Simulation summary

PET-OMAD-S+D3(BJ) (machine-learned potential) run on yttrium scandium aluminum nitride (YSc2Al3N6) [Amm2, #38] finished: lowest zone-center optical phonon frequency (negative if imaginary) = -189.8 cm-1
PBEsol run on BaBiO2I [Cmcm, #63] finished: lowest zone-center optical phonon frequency (negative if imaginary) = 55.48 cm-1
PBEsol run on InAlSb2 [R3m], +0.75% biaxial strain in the (0001) plane finished: lowest zone-center optical phonon frequency (negative if imaginary) = 38.81 cm-1
LDA run on C, sheet, -1.5% uniaxial strain along a shortest lattice vector finished: lowest zone-center optical phonon frequency (negative if imaginary) = 891.9 cm-1
PET-OMAD-S (machine-learned potential) run on indium(II) selenide (InSe) [I4/mcm, #140], lattice fixed to that of InTe finished: lowest zone-center optical phonon frequency (negative if imaginary) = -38.27 cm-1
PET-OMat-S (machine-learned potential) run on strontium magnesium molybdenum oxide (Sr2MgMoO6) [I4/m, #87], +2.4% [100] uniaxial strain, lateral dimensions fixed finished: lowest zone-center optical phonon frequency (negative if imaginary) = -45.64 cm-1
MACE-MPA-0 (machine-learned potential) run on zinc silicon nitride (ZnSiN2) [R3m, #160], (0001) biaxial strain, ε = +1.5% finished: lowest zone-center optical phonon frequency (negative if imaginary) = 155.1 cm-1
PBE+D3(BJ) run on Sn2GeSi [P-4m2] finished: lowest zone-center optical phonon frequency (negative if imaginary) = 52.93 cm-1
SevenNet-0 (machine-learned potential) run on NaSnO3 [P4mm] finished: lowest zone-center optical phonon frequency (negative if imaginary) = 31.52 cm-1
PBE run on AlNbO4 [I41/a] finished: lowest zone-center optical phonon frequency (negative if imaginary) = 172.0 cm-1
PBE run on ordered PbS0.5Se0.5 [P3m1, #156] finished: lowest zone-center optical phonon frequency (negative if imaginary) = 40.85 cm-1
MACE-MPA-0 (machine-learned potential) run on iridium manganese sulfide (IrMnS4) [P21/c, #14] finished: lowest zone-center optical phonon frequency (negative if imaginary) = 124.5 cm-1
CHGNet 0.3.0 (machine-learned potential) run on Au2Se2Te, two-dimensional (2D) nanosheet finished: lowest zone-center optical phonon frequency (negative if imaginary) = -94.34 cm-1
PBEsol run on gallium aluminum arsenide (Ga2AlAs3) [Imm2, #44], (001) biaxial strain, ε = -2% finished: lowest zone-center optical phonon frequency (negative if imaginary) = 73.41 cm-1
PBE run on ordered Ga0.5Al0.5Bi [P-4m2, #115] finished: lowest zone-center optical phonon frequency (negative if imaginary) = 34.36 cm-1
r2SCAN run on CaC2 [I4/mmm] finished: lowest zone-center optical phonon frequency (negative if imaginary) = 232.3 cm-1
PBE run on L10 PtPd finished: lowest zone-center optical phonon frequency (negative if imaginary) = 140.1 cm-1
MACE-MPA-0 (machine-learned potential) run on gold bismuth oxide (AuBiO2) [P4mm, #99] (remark: doubtful: it relaxed to a cell whose proportions differ from the given one's by over 8%) finished: lowest zone-center optical phonon frequency (negative if imaginary) = 59.77 cm-1
SevenNet-0+D3(BJ) (machine-learned potential) run on Zr2O3Se [Pmm2] finished: lowest zone-center optical phonon frequency (negative if imaginary) = 53.90 cm-1
PBEsol run on tantalum tungsten sulfide (TaWS4), two-dimensional (2D) nanosheet finished: lowest zone-center optical phonon frequency (negative if imaginary) = 114.0 cm-1
EAM (force field) run on PtFe5 [Cmmm] finished: lowest zone-center optical phonon frequency (negative if imaginary) = 92.45 cm-1
LDA run on aluminium thiophosphate (AlPS4) [P-42c, #112], (001) biaxial strain, ε = +3% finished: lowest zone-center optical phonon frequency (negative if imaginary) = 76.62 cm-1
PBEsol run on rock-salt PbTe [Fm-3m], +1.2% uniaxial strain along [001] finished: lowest zone-center optical phonon frequency (negative if imaginary) = 27.10 cm-1
PET-OMat-S (machine-learned potential) run on Sb2CoFeO6 [R3] finished: lowest zone-center optical phonon frequency (negative if imaginary) = 80.72 cm-1
SCAN run on magnesium lead nitride (MgPbN2) [P3m1, #156], under an applied pressure of 12 GPa finished: lowest zone-center optical phonon frequency (negative if imaginary) = 96.46 cm-1
GFN1-xTB (tight binding) run on α-Ti [P63/mmc], +1% biaxial strain in the (0001) plane, other dimensions held finished: lowest zone-center optical phonon frequency (negative if imaginary) = 151.6 cm-1
PBE+D3(BJ) run on 3R-MoSSe [R3m, #160], (0001) biaxial strain, ε = -1% finished: lowest zone-center optical phonon frequency (negative if imaginary) = 207.3 cm-1
rigid-ion Morse (force field) run on argutite (germanium oxide), -3.6% [001] uniaxial strain, lateral dimensions fixed finished: lowest zone-center optical phonon frequency (negative if imaginary) = 238.4 cm-1
MACE-MPA-0 (machine-learned potential) run on hafnium tin oxide (Hf4SnO10) [C2/m, #12] finished: lowest zone-center optical phonon frequency (negative if imaginary) = 85.84 cm-1
PET-OMAD-S (machine-learned potential) run on CaF2-type platinum dialuminide, lattice fixed to that of PtGa2 finished: lowest zone-center optical phonon frequency (negative if imaginary) = 234.8 cm-1
PET-OMAD-S (machine-learned potential) run on Cd3S2Se [P-3m1, #164] finished: lowest zone-center optical phonon frequency (negative if imaginary) = 59.57 cm-1
PBE run on Fe2HgCd [Fm-3m] (remark: not the ground state) finished: lowest zone-center optical phonon frequency (negative if imaginary) = 101.1 cm-1